Computed values

PBEsol predicts that gallium nitride (GaN) [No. 194] has a total energy per atom referenced to the wurtzite (B4) structure of 567.8 meV per atom.

PET-MAD-S 1.6 (machine-learned potential) gives lanthanum nitride (LaN) [No. 194] (remark: doubtful) a total energy per atom referenced to the wurtzite (B4) structure of 224.0 meV per atom.

LDA predicts that zinc-blende magnesium selenide [No. 216] (remark: doubtful: it includes the strain energy of another functional's geometry) has a total energy per atom referenced to the wurtzite (B4) structure of 5.21 meV per atom.